Computed values

With r²SCAN, we obtain for Y3Al4 in Immm a color coordinate L* of 75, a color coordinate a* of 2, a CIE 1976 b* coordinate of 4 and a metric chroma C*_ab of 4.
Calculations on Na6MnSe4 in P6_3mc with r2SCAN+rVV10 shifted to the HSE06 gap yield a long-wavelength index of refraction of 2.04, a high-frequency dielectric constant ε_∞ of 4.17, an index of refraction at 589 nm of 2.16, an optical birefringence (λ → ∞) of 0.008, a birefringence at a wavelength of 589 nm of 0.007 and a direct-transition absorption onset at α = 1 × 10⁴ cm⁻¹ of 2.71 eV.